First-principles data

Ba₂HgP₂ (Cmc2₁, no. 36) by M06-SX -> computed electronic band gap 1.00 eV
AuPb₃ (I-42m, no. 121) by LDA -> mean density of states in a window of roughly ±0.4 eV centred on E_F 0.465 states/eV per atom
ZrTiTe4 (P2/m), Cu substituting for Ti, 1 in 4 by PET-OMAD-S (machine-learned potential) (remark: doubtful: it includes the strain energy of another functional's geometry) -> substitution energy E_sub 3.01 eV
(10-10)-oriented CaAg₄ZnGa₂ surface (R-3m, no. 166), 5.1-Å-thick slab by r2SCAN (remark: doubtful) -> mean density of states in a window of roughly ±0.2 eV centred on E_F 0.373 states/eV per atom
Sc4CNO2 (I4/mmm), (100) surface, 4.5 Å film by HSE06 (remark: doubtful) -> mean density of states in a window of roughly ±0.2 eV centred on E_F 0.348 states/eV per atom
HfMoGe (P31m, no. 157), W on the Hf site, 1 in every 9 substituted by HSE06 -> mean density of states in a window of roughly ±0.4 eV centred on E_F 0.559 states/eV per atom
CsLiTeBr₆ (P312, no. 149) by HSE06 -> formation energy -1.08 eV/atom
VW (Fd-3m, no. 227), neutral vanadium-on-W antisite, supercell of 32 atoms, under vanadium-rich conditions by HSE06 (remark: doubtful: it includes the strain energy of another functional's geometry) -> E_form 0.12 eV
FeIr2Rh, (100) film, about 8 Å thick ({110} on the underlying tetragonal axes), with Ru for the outermost Fe by LDA -> mean density of states in a window of roughly ±0.2 eV centred on E_F 1.393 states/eV per atom, spin polarization near the Fermi level -0.57 %, largest local spin magnetic moment μ_spin 2.309 μB
ErTiGe (P4/nmm, no. 129) by PBEsol+DMFT -> largest screened d-shell local moment in the paramagnetic phase 0.316 μB, largest unscreened (instantaneous) d-shell local moment 1.659 μB, mass enhancement factor 1.220
ordered Ta₀.₅Nb₀.₅VO₅ (P1, no. 1) by HSE06 -> computed largest spacing between adjacent energy levels near the Fermi level 3.339 eV, computed energy gap between occupied and unoccupied states 3.339 eV
ordered GeSe₀.₃₇₅S₀.₁₂₅Te₀.₅, two-dimensional crystal by PBEsol -> computed electronic band gap 0.57 eV
Fe5Ir (P4/mmm), (101) surface, 10.7 Å film by optB88-vdW -> mean density of states in a window of roughly ±0.2 eV centred on E_F 1.058 states/eV per atom, spin polarization near the Fermi level -8.43 %, largest local spin magnetic moment μ_spin 3.108 μB
At (Cmce, no. 64), two-dimensional crystal, 2L by HSE12s -> computed electronic band gap 1.36 eV
PtTeCl₂, neutral Te vacancy in a sheet, calculated in a cell of 32 atoms by r²SCAN+D3(BJ)-ATM -> computed largest spacing between adjacent energy levels near the Fermi level 1.818 eV, computed energy gap between occupied and unoccupied states 1.818 eV
(110)-oriented Pt₅Cu surface (C2/m, no. 12), 10.7-Å-thick slab by r²SCAN+SOC (remark: doubtful: it includes the strain energy of another functional's geometry) -> surface energy γ 1.95 J/m^2
Pd₄Zn₂GaSn (P4/mmm, no. 123), neutral Ga-on-Zn antisite (14-fold site), calculated in a cell of 32 atoms by r²SCAN+SOC (remark: doubtful: the average over energy may be far from the value at the Fermi level itself, and can even change the other way) -> mean density of states in a window of roughly ±0.4 eV centred on E_F 0.358 states/eV per atom
Mn₃Ga₄ (R-3m, no. 166) by PBEsol+DMFT -> largest screened d-shell local moment in the paramagnetic phase 2.709 μB, largest unscreened (instantaneous) d-shell local moment 3.065 μB
LaTiSb2 (P4/nmm), (100) surface, 12.7 Å film by HSEsol -> mean density of states in a window of roughly ±0.2 eV centred on E_F 0.688 states/eV per atom
β-InSe, Al on the Se site, 1 in every 16 substituted by vdW-DF2 (remark: doubtful: the moment doesn't fit the electron count, so bands are partly filled on this k-mesh) -> cell spin magnetic moment 0.652 μB, largest local spin magnetic moment μ_spin 0.053 μB
(11-20)-oriented FeCo₇ surface (P-6m2, no. 187), 3.7-Å-thick slab by HSE06 (remark: doubtful) -> workfunction 3.98 eV
HgAsP (P3m1), Pb substituting for P, 1 in 9 by r²SCAN+rVV10+SOC -> computed energy gap between occupied and unoccupied states 0.000 eV
(10-10)-oriented Rb₂MnHgCl₆ surface (R-3, no. 148), 8.4-Å-thick slab by r2SCAN (remark: not the ground state) -> largest local spin magnetic moment μ_spin 4.459 μB
Ba₂AlTe₄ (P2₁/m, no. 11), Br on the Te site (site 1 of 3), 1 in every 16 substituted by PBEsol (remark: doubtful) -> mean density of states in a window of roughly ±0.4 eV centred on E_F 0.115 states/eV per atom
Sr₃Bi₂Se₆ (R-3m, no. 166), neutral Se vacancy (next to 6 Sr), calculated in a cell of 33 atoms by HSE06+D3(BJ) (remark: doubtful: the moment doesn't fit the electron count, so bands are partly filled on this k-mesh) -> computed largest spacing between adjacent energy levels near the Fermi level 0.440 eV, computed energy gap between occupied and unoccupied states 0.000 eV, cell spin magnetic moment 0.999 μB, largest local spin magnetic moment μ_spin 0.034 μB
CdHg₂S₃ (Cc, no. 9) by HSE06 -> computed electronic band gap 0.96 eV
Ni3Zn3Ga (R-3m) by MACE-MPA-0 (machine-learned potential) -> elastic tensor component C44 38.28 GPa, ν_H 0.334, longitudinal sound velocity v_l (polycrystalline) 4.804 km s⁻¹, polycrystalline transverse sound velocity 2.398 km s⁻¹, Debye temperature from elastic wave velocities 336.5 K
In₂Al₉GeAs₂Sb₁₀ (Pm, no. 6), closely spaced dopants by HSE06 -> computed energy gap between occupied and unoccupied states 0.000 eV
Pd₇Cu₃ (C2/m, no. 12), neutral Pd vacancy (site 2 of 4), calculated in a cell of 30 atoms by r2SCAN -> mean radial shift ⟨Δr⟩ of the defect's first neighbours (negative if inward) -0.044 angstrom, max. displacement of host atoms 0.119 angstrom
Zr₂VPt (P4/mmm, no. 123) by r²SCAN+rVV10 -> mean density of states in a window of roughly ±0.4 eV centred on E_F 1.007 states/eV per atom
(001)-oriented ordered KTe₀.₅Se₁.₅ surface (P2₁/c, no. 14), 18.8-Å-thick slab by GAM -> EA 3.30 eV
ordered Hf₀.₇₅Zr₀.₂₅S₂ (R-3m, no. 166), two-dimensional crystal, 1L nanosheet by LDA -> ionization potential 6.54 eV